Calculated properties

monoclinic HfO2 (space group P21/c), interstitial Fe, charge +1, spin 3/2, about Ci symmetry, nucleus: O with 4 Hf at 2.16 to 2.26 Å, 3.11 Å from the atom with the most spin, mean of 2 alike
functional: PBEsol on HSE06 geometries
isotropic part of the ¹⁷O hyperfine tensor: 1.17 MHz
anisotropic ¹⁷O hyperfine coupling constant b (A∥ = a + 2b): -0.17 MHz
Voronoi spin population of the atom: -0.009 electrons

alpha-quartz silicon dioxide, Si-site Sn complexed with Si-site C, charge +1, spin 1/2, about C1 symmetry, nucleus: O with 2 Si at 1.60 to 1.62 Å, 2.56 Å from the atom with the most spin
functional: DD-PBE0 on HSE06 geometries
isotropic part of the ¹⁷O hyperfine tensor: -4.13 MHz
anisotropic ¹⁷O hyperfine coupling constant b (A∥ = a + 2b): -7.70 MHz
oxygen-17 quadrupole coupling constant (QCC): -5.47 MHz
Voronoi spin population of the atom: 0.037 electrons